{"formula": "cyclic C(CH₂CH₃)CH₂CH₂CHCHCH adsorbed on the Ru(101̄5) surface", "xc": "optB88-vdW//rev-vdW-DF2", "remark": "the same calculation in rev-vdW-DF2 missed its lab check on binding energies", "ΔG_ads (harmonic approximation, 200 °C, 10 Pa) [eV]": -1.71, "ΔG_ads (harmonic approximation, 300 °C, 10 Pa) [eV]": -1.42, "ΔG_ads (harmonic approximation, 400 °C, 10 Pa) [eV]": -1.13}
{"formula": "hydroxyl-terminated bixbyite In₂O₃(111) with 3.4 bridging OH groups per square nanometer", "case": "band of the antisymmetric Mo-O stretch of O bonded to In and Mo (2 modes per cell) at the reacting site after the step O-H* + MoO2Cl2 → O-MoO2Cl* + HCl, simulation cell of 1.8 nm²", "xc": "DFT-PBEsol", "remark": "such values missed their lab check in r2SCAN+rVV10; noisy force constants; the product may have lower forms", "intensity-weighted ⟨ν̃_harm⟩ [1/cm]": 886}
{"formula": "vacancy-compensated Y-doped Hf₀.₅Zr₀.₅O₂ (monoclinic, P21/c) with 12.5% Y on cation sites and 3.12% vacancies on O sites", "case": "coherent with the (111) plane of the polar phase at +2% biaxial strain, in its own most stable orientation, one SQS supercell (Hf₁₄Zr₁₄Y₄O₆₂)", "xc": "r²SCAN+rVV10", "Q_Bader(Y), mean [e]": 2.24, "Q_Bader(Hf), mean [e]": 2.71, "Q_Bader(Zr), mean [e]": 2.67, "Q_Bader(O), mean [e]": -1.36}
{"formula": "CH₃N(CH₂)NH₂* → CH₃NCH₂* + NH₂* on the Mo/N-terminated β-Mo₂N(001) surface", "xc": "rev-vdW-DF2", "remark": "this method missed its lab check", "forward barrier E_a,fwd, referenced to the adsorbed reactant [eV]": 0.30}
{"formula": "AlN (wurtzite), Sc content 33.3% of cation sites", "case": "uniform switching path through layered-hexagonal, (0001) film, ε_biax = +3%, one quasirandom Al₃₂Sc₁₆N₄₈ cell", "xc": "r²SCAN+rVV10", "spontaneous polarization P_s (half the switched charge along c) [μC cm⁻²]": 85.9, "average anion displacement during polarization switching, measured against the cations [Å]": 0.795, "effective charge per anion over the polarization reversal path [e]": -3.15}
{"formula": "wurtzite gallium(III) nitride", "sg": "P6₃mc", "case": "substitutional Ge on the N site, charge 0, spin 1/2, about C1 symmetry, nucleus: Ga with 4 N at 1.93 to 1.95 Å, 4.94 Å from the atom with the most spin", "xc": "DD-PBE0 on HSE06 geometries", "⁶⁹Ga quadrupole coupling constant [MHz]": -4.06, "Voronoi atomic spin population ρ [electrons]": 0.006}
{"formula": "the gas-phase dissociative electron attachment e⁻ + GaMe2(StBu) → GaMe(StBu)⁻ + CH3", "xc": "r²SCAN-D4//ωB97X-D3(BJ)", "remark": "not checked against measurements", "thermochemical reaction threshold ΔE(0 K) [eV]": 1.36}
{"formula": "the Σ33 (714)[11-2] symmetric tilt grain boundary in bcc Mo", "xc": "r²SCAN + Landauer transport", "remark": "this method missed its lab check", "resistance-area product [fΩ m²]": 0.804, "mean electron reflectivity [%]": 49.2, "Landauer conductance per unit area [×10¹⁵ S/m²]": 0.6112}
{"formula": "a free-standing (101) film of 4 cation layers cut from anatase (I41/amd) TiO2", "case": "in-plane lattice relaxed, with areas as cut, bare", "xc": "HSE06 on r²SCAN+rVV10 geometries", "remark": "this method missed its lab check; the k-mesh can miss a band edge", "ionisation energy from the bulk band edge (mean of both faces) [eV]": 8.42}
{"formula": "non-symmetric (1 1̄ 0)/(5 1̄ 1̄2) boundary between C11b WSi₂ crystallites misoriented by 70°", "xc": "DFT-r2SCAN", "interfacial excess volume per unit area [Å]": 0.18, "shortest Si–Si interatomic distance [Å]": 2.37, "minimum Si-W internuclear distance [Å]": 2.45, "shortest W–W interatomic distance [Å]": 2.70}
{"formula": "ZB gallium(III) arsenide", "case": "N in an interstitial position", "xc": "DFT-HSE06", "remark": "a lower state may be missing; this method missed its lab check", "lowest thermodynamically stable charge state [e]": -1}
{"formula": "β-gallium(III) oxide", "case": "substitutional Pt on the Ga site, 4i Wyckoff site, 6 O neighbours, mean distance 2.00 Å", "xc": "DFT-HSE06", "remark": "a lower state may be missing", "zero-phonon line (ZPL) for hole capture at q = 0 [eV]": 3.54, "lattice reorganization energy λ (h⁺ capture, initial q = 0) [eV]": 1.55, "mean phonon energy E_ph for capture of a hole by the 0 charge state [meV]": 58, "lower limit on the Huang–Rhys factor for hole capture by a center of charge 0": 26.8, "classical NMP hole-capture barrier (initial charge state 0) [eV]": 0.64, "vertical emission energy for radiative hole capture by the 0 state [eV]": 1.99}
{"formula": "a-InGaZnO₄ (cooling rate 270 K/ps)", "case": "O atom (bonded to 2 In, 1 Ga and 1 Zn; 2.93 Å from the defect) at an O vacancy (charge +2; the missing O was bonded to 1 In, 1 Ga and 2 Zn; nearest metals Ga at 2.2 Å, In at 2.4 Å, Zn at 2.7 Å, Zn at 2.9 Å and Ga at 3.3 Å)", "xc": "DFT-r2SCAN", "remark": "not checked against measurements; a learned potential made the glass; without the cell's charged background, about 0.2 eV higher per unit of positive charge; with the core hole its sign may differ", "O 1s binding energy shift in the initial-state approximation, relative to the O mean in the pristine film [eV]": 0.06, "initial-state chemical shift of the O 1s XPS binding energy from the same atom's defect-free value [eV]": 0.05}
{"formula": "Cu₂O(100) with 5.6 bridging OH/nm² (model of native copper oxide)", "case": "reaction Ru(EtCp)2 → Ru(EtCp)* + EtCp* (Ru(EtCp)2 = bis(ethylcyclopentadienyl)ruthenium), A = 1.43 nm², P = 10 Pa", "xc": "transition-state theory on optB88-vdW//r²SCAN+rVV10", "remark": "r2SCAN+rVV10 missed its lab check on sticking probabilities; the saddle may be that of another motion; with estimated vibrations", "log10 k_fwd (k_fwd in s⁻¹, adsorbed reactant) at 250 °C": -17.5}
{"formula": "bare TiN(100)", "case": "reaction AlMe3 → C3H8Al* + H* (by C-H scission, on the surface's metal atoms; AlMe3 = trimethylaluminium), 1.16 nm² cell", "xc": "optB88-vdW//r²SCAN+rVV10", "remark": "not checked against measurements", "ΔE_r for forming the adsorbed products from the non-interacting reactants [eV]": -0.69}
{"formula": "alpha-GeTe", "sg": "R3m", "case": "C on Ge's site", "xc": "DD-RSH-CAM", "remark": "this charge state isn't settled", "distance between C and its nearest neighbor Ge in the -2 charge state [Å]": 2.03, "off-center distance of the C dopant, charge state -2 [Å]": 2.52}
{"formula": "isolated neutral S–As diatomic system", "case": "lowest state identified, atoms colliding head-on, vs. initial relative kinetic energy", "xc": "scalar-relativistic LDA", "remark": "not checked against measurements", "minimum approach distance at an energy of 1 eV [Å]": 1.551, "minimum approach distance at an energy of 3 eV [Å]": 1.506, "minimum approach distance at an energy of 10 eV [Å]": 1.395, "minimum approach distance at an energy of 30 eV [Å]": 1.222, "minimum approach distance at an energy of 100 eV [Å]": 0.962, "minimum approach distance at an energy of 300 eV [Å]": 0.719}
{"formula": "pristine monolayer hexagonal BN (h-BN), free-standing, with a single tantalum atom on it", "xc": "r²SCAN+rVV10", "remark": "not checked against measurements; assumes that the spin changes freely", "permeation barrier across the sheet, referenced to the landing site [eV]": 3.87}
{"formula": "freestanding ZnO thin film with (112̄0) orientation and 10 cation layers derived from the wurtzite structure (P63mc)", "case": "in-plane lattice constants optimized, areas taken before relaxation, unpassivated", "xc": "r²SCAN+rVV10", "remark": "not checked against measurements", "average nearest-neighbour bond length in cation plane 1 counted inwards from the surface (mean of upper and lower faces) [Å]": 1.890, "average nearest-neighbour bond length in cation plane 2 counted inwards from the surface (mean of upper and lower faces) [Å]": 1.968, "average nearest-neighbour bond length in cation plane 3 counted inwards from the surface (mean of upper and lower faces) [Å]": 1.975, "average nearest-neighbour bond length in cation plane 4 counted inwards from the surface (mean of upper and lower faces) [Å]": 1.972, "average nearest-neighbour bond length in cation plane 5 counted inwards from the surface (mean of upper and lower faces) [Å]": 1.971}
{"formula": "rock-salt magnesia", "case": "P in an interstitial position, q = +3, n_def = 1 × 10²⁰ cm⁻³, no scattering by free carriers", "xc": "r²SCAN + T-matrix and Boltzmann transport", "remark": "this method missed its lab check on dopants that give free carriers; the defect's scattering is probably a little low", "lattice thermal conductivity κ_L at 200 K [W/(m K)]": 41.3, "lattice thermal conductivity κ_L at 400 K [W/(m K)]": 24.6, "lattice thermal conductivity κ_L at 600 K [W/(m K)]": 17.6}
{"formula": "gaseous SiMe2F2", "case": "name: difluorodimethylsilane", "xc": "r²SCAN-D4//ωB97X-D3(BJ)", "remark": "not checked against measurements", "vertical IE [eV]": 10.92, "first adiabatic ionization energy [eV]": 10.27}
{"formula": "silicon", "sg": "Fd3̄m", "case": "Al_i at the interstitial-type Frank partial, Burgers vector 1/3⟨111⟩, line along ⟨110⟩, fault plane (111), core structure: 5/7 ring, with every atom fourfold, one defect per 15.4 Å of line", "xc": "DFT-r2SCAN", "remark": "this method missed its lab check", "defect–dislocation interaction energy, attraction counted as positive, Fermi energy 0.16 eV above the valence band edge [eV]": 1.32, "defect–dislocation interaction energy, attraction counted as positive, Fermi energy 0.42 eV above the valence band edge [eV]": 1.58}
{"formula": "α-cristobalite SiO2(101) with 4.9 F per nm²", "case": "reaction Si* + F* + Hacac(g) → Si(acac)* + HF(g) at a top Si atom (originally bonded to 3 O and 1 F), 1.63 nm² cell", "xc": "rev-vdW-DF2//r²SCAN+rVV10", "remark": "not checked against measurements", "ΔE of ligand uptake [eV]": 0.48}
{"formula": "Fd-3m germanium host with gallium impurities at 3.12% occupancy of the Ge site (1.4×10²¹ cm⁻³)", "case": "periodic arrangement of neutral dopant atoms, undoped bulk r2SCAN cell dimensions, without spin-orbit coupling, E_CBM evaluated at L", "xc": "TASK on r²SCAN geometries", "remark": "not checked against measurements", "E_V − E_F [eV]": 0.529, "CBM position above E_F [eV]": 1.282}
{"formula": "(001)Si/Si₄O₅N₂ structure", "case": "Si atom (bonded to 1 H at 1.47 Å, 1 O at 1.62 Å and 2 N at 1.74 to 1.78 Å; 1.9 Å into the amorphous Si4O5N2 from the interface) in a stack", "xc": "HSE06 ΔSCF", "remark": "atoms' shifts narrowly missed their lab check; one small model of the interface; the frozen core made Si's shifts 12% too large in test molecules; includes this model's interface dipole", "Si 2p chemical shift from the average binding energy in the bulk-like region of the elemental Si [eV]": 2.69}
{"formula": "the transition state of the gas-phase oxidative addition Pt(acac)2 + NH3 → PtH(acac)2(NH2)", "case": "singlet path; acac: acetylacetonate", "xc": "ωB97X-D3(BJ)", "unsigned imaginary frequency ν_i [1/cm]": 1233, "Σq_Hirshfeld (atoms of reactant 1) [e]": 0.02}
{"formula": "bare monoclinic HfO2(001)", "case": "ordered monolayer of the thiol C8H18S (R-SH → RS* + H*, R = octyl, H* on a surface anion)", "xc": "rev-vdW-DF2", "remark": "this kind of calculation missed its lab check; at one density or more, includes a rearrangement of the surface", "surface density that minimises the energy per molecule, of the two values 2.53 and 3.79 [molecules/nm²]": 2.53}
{"formula": "SiGe (F-43m) with Bi on 6.25% of the Ge sites (1.5×10²¹ cm⁻³)", "case": "ordered alloy, periodic array of neutral dopants, at the undoped r2SCAN lattice, no spin-orbit coupling", "xc": "DFT-r2SCAN", "remark": "the same calculation in HSE06 missed its lab check", "calculated Δ(E_C − E_V) on doping for the host-like band edges [eV]": -0.100}
{"formula": "the reaction Ta(N(CH3)2)3(NH3)* → Ta(HN(CH3)2)(N(CH3)2)2(NH2)* on N-terminated ε-TaN(10-11)", "xc": "rev-vdW-DF2", "stretched N-H bond length in the TS geometry (bond breaking) [Å]": 1.31, "d(N–H) at the transition state for the incipient bond [Å]": 1.32, "ν_imag of the transition state (magnitude, slab frozen) [1/cm]": 1316, "net Bader charge of the adsorbate at the transition state [e]": 0.00, "zero-point energy correction to the forward activation energy [eV]": -0.19}
{"formula": "stepped (0001̄) surface of 4H-SiC (bilayer step height), all other surface sites capped by H", "case": "reaction SiHCl(g) → SiHCl* (addition to dangling bonds; one Si atom bonds to the bare site) at a bare Si atom at a step's edge, H on an adjacent Si, 2.62 nm² surface cell", "xc": "r²SCAN+rVV10", "remark": "this method missed its lab check on barriers; no saddle was found", "forward barrier from the beginning of the reaction path [eV]": 0.00}
{"formula": "bare Cu(111)", "case": "reaction [C2H4S]H* + RuO4 → [C2H4S]ORuO2(OH)* at a full inhibitor layer of ethanethiol (bound by EtSH → C2H5S* + ½ H2; 6.1 per nm²), 1.48 nm² cell", "xc": "optB88-vdW//r²SCAN+rVV10", "remark": "not checked against measurements; the adsorbed precursor is ionized, so this holds only at about one per cell", "transition-state energy relative to the adsorbed state [eV]": 1.16}
{"formula": "the aqueous half-reaction [Fe(C2H7NO)(H2O)5]³⁺ + e⁻ ⇌ [Fe(C2H7NO)(H2O)4]²⁺ + H2O", "case": "ligand, in any protonation state: ethanolamine", "xc": "PBE0-D3(BJ)/SMD//B3LYP-D4 with no outer waters and a literature proton hydration energy", "remark": "the same calculation in ωB97M-V/SMD missed its lab check; the method's mean absolute error on like measurements is 0.38 V", "standard reduction potential E° versus the standard hydrogen electrode [V]": 1.18}